Simulation summary

crystal, space group, system, theory, remark, surface energy σ [J/m²]
(111)-oriented Y6In2C surface, Fm-3m, 16.8 Å slab, MACE-MPA-0 (machine-learned potential), -, 0.96
(001)-oriented diyttrium carbide surface, Fd-3m, 5.1 Å slab, HSE06 hybrid DFT, doubtful: it includes the strain energy of another functional's geometry, 0.90
(110)-oriented Ta2SnO6 surface, C2/m, 14.1 Å slab, HISS+SOC, doubtful: it includes the strain energy of another functional's geometry, 0.47
HgP2, P63/mmc, "(11-20) surface, 4.9 Å film", r2SCAN meta-GGA, doubtful: it includes the strain energy of another functional's geometry, 0.42
(11-20)-oriented vanadium sesquioxide surface, R-3, 7.2 Å slab, DFT (PBEsol), -, 1.16
(010)-oriented SrHOI surface, Pnma, 6.3 Å slab, r²SCAN+D3(BJ), -, 0.62
(10-10)-oriented Li3LaAs2 surface, P-3m1, 11.2 Å slab, r²SCAN+D3(BJ), -, 1.38
(10-10)-oriented LaRh2NiGa4 surface, R-3m, 3.6 Å slab, r²SCAN+rVV10, doubtful: it includes the strain energy of another functional's geometry, 1.63
(101)-oriented Ir3Si surface, I4/mcm, 8.7 Å slab, vdW-DF2, doubtful: it includes the strain energy of another functional's geometry, 1.72
(110)-oriented Sc5IrNi4 surface, P4/mmm, 4.4 Å slab, DFT (PBEsol), -, 1.45
CdS, R3m, "(11-20) surface, 10.3 Å film", mBEEF, doubtful: it includes the strain energy of another functional's geometry, 0.39
ZrAuAl2, Cmcm, "(100) surface, 10.2 Å film", r2SCAN meta-GGA, -, 1.72
(100)-oriented Cs2NbSeCl5 surface, I4mm, 7.3 Å slab, r2SCAN meta-GGA, -, 0.11
(001)-oriented CrCo2 surface, Cmcm, 9.8 Å slab, MEAM (force field), -, 1.80
LaCuIn, P-62m, "(10-10) surface, 19.3 Å film", DFT (PBEsol), -, 1.18
(11-20)-oriented Hf2C surface, R-3m, 4.9 Å slab, WC, doubtful: it includes the strain energy of another functional's geometry, 3.02
(100)-oriented HfNb2CN2 surface, I4mm, 9.4 Å slab, DFT (PBEsol), -, 2.97
(010)-oriented Na2AuCoO4 surface, Amm2, 9.0 Å slab, r²SCAN+rVV10, not the ground state, 0.43
(010)-oriented silver gallium oxide surface, Pna2_1, 7.1 Å slab, DFT (PBEsol), -, 1.06
(001)-oriented ScZrTe surface, P4/nmm, 7.9 Å slab, r²SCAN+SOC, doubtful: it includes the strain energy of another functional's geometry, 1.09
(100)-oriented La2Pd2Te surface, P4/mbm, 3.9 Å slab, mBEEF, doubtful: it includes the strain energy of another functional's geometry, 0.83
(100)-oriented AuCu3 surface, I4/mmm, 7.4 Å slab, PET-MAD-S 1.6 (machine-learned potential), -, 1.54
(11-20)-oriented Au2CuSn3 surface, P6_322, 11.1 Å slab, DFT (PBEsol), -, 0.78
MgIn8, I4/mmm, "(001) surface, 7.3 Å film", r²SCAN+SOC, -, 0.32